| Formula | Symmetry | System | Theory | Remark | Result |
|---|---|---|---|---|---|
| TiSi | Pnma, #62 | vacancy-mediated Co diffusion, substituting for Ti, with an Ti vacancy partner, cell setting b < c < a, rich conditions bounded by the elemental phases or by spontaneous vacancy formation, other compounds neglected | RPBE on r2SCAN geometries | the same calculation in r2SCAN missed its lab check; diffusion in real samples may be far faster | diffusion activation energy at the equilibrium vacancy concentration under Ti-rich conditions 5.72 eV; diffusion activation energy at the equilibrium vacancy concentration under Si-rich conditions 4.24 eV |
| one C atom on ML h-BN (freestanding, no defects) | - | at the maximum of the minimum-energy path through the sheet | r2SCAN+rVV10 | bonds of the sheet break open | calculated occupied–unoccupied gap at the Brillouin-zone centre (72-atom periodic sheet) 1.41 eV |
| Pt single adatom on graphene, 1.5% biaxial stretch | - | - | r2SCAN+rVV10 | - | d(ad–C), shortest, most stable site 2.07 angstrom; elevation above the unadsorbed surface's outermost atom at the energetically lowest site 2.13 angstrom; Bader charge q in the most favorable site 0.03 e; adatom local spin magnetic moment, magnitude, by Hirshfeld analysis at the energetically most favorable site 0.00 μ_B |
| the reaction Rh(CH2CHCH2)(CO)2* → Rh(CO)2* + CH2CHCH2* on Si-terminated MnP-type RhSi(011) (axes b < a < c) precovered with 7.6 I per nm² | - | 1.58 nm² cell | RPBE//rev-vdW-DF2 | an adsorbed state may be short-lived; the surface itself rearranges; the layer rearranges into a higher form than its reference, and a lower one may exist; only an estimate, as no saddle converged; the reactant is unbound in this method, so this means little | energy barrier for the surface reaction from the adsorbed initial state 4.10 eV |